Calculated properties

| Crystal | Symmetry | System | Method | Volume [Å³ per atom] |
|---|---|---|---|---|
| rhombohedral magnesium cadmium zinc telluride MgCd2Zn4Te7 | R3m, #160 | P = 4 GPa | PET-OMat-S+D3(BJ) (machine-learned potential) | 28 |
| rhombohedral bismuth telluride Bi8Te3 | R-3m, #166 | P = 4 GPa | BEEF-vdW | 34 |